Computed values

DFT (PBEsol) gives SbAs (R3m, #160) an enthalpy of formation of -0.01 eV/atom. In experiments on HoIr (Pm-3m), the formation enthalpy is -161 kJ/mol (298 K, high temperature calorimetry). HSE06, corrected for spin-orbit coupling gives HoIr (Pm-3m, #221) an enthalpy of formation of -0.97 eV/atom.